Computed values

trigonal RbBi$_{2}$BrF$_{6}$ (space group P$\bar{3}$m1)
functional: r2SCAN+rVV10
magnetic moment per atom: 0.00 μB/atom

La3Mn2I (space group P-62m)
functional: DFT (PBE)
largest atomic magnetic moment: 3.39 Bohr magnetons
μ_0M_s: 0.32 T
absolute value of the spin polarization at E$_{F}$: 31 %
energy by which FM order is favored over the best competing order: 32 meV per magnetic atom

Li9MoTc7O32 (space group Amm2)
functional: r2SCAN meta-GGA
formation energy per atom: -1.85 eV per atom

monoclinic NaTlCl$_{4}$ (space group P2$_{1}$/c)
functional: r2SCAN meta-GGA
formation energy per atom: -1.28 eV per atom

tetragonal Mn$_{2}$PdPt (space group I4/mmm)
functional: DFT (PBE)
crystal density: 11.69 g/cm³
energy relative to the most stable decomposition products: -8 meV atom⁻¹
cohesive energy E$_{c}$: 4.65 eV per atom
density of states at the Fermi level: 0.14 per eV per atom

GaI3 (space group P21/c)
functional: r2SCAN+D4
magnetic moment per atom: 0.00 μB/atom

monoclinic V$_{4}$O$_{9}$ (space group Cm)
functional: r2SCAN meta-GGA
largest atomic magnetic moment: 0.96 Bohr magnetons
μ_0M_s: 0.17 T
energy by which FM order is favored over the best competing order: 103 meV per magnetic atom

tetragonal NaTlSe$_{2}$ (space group I$\bar{4}$2d)
functional: DFT (PBE)
magnetic moment per atom: 0.00 μB/atom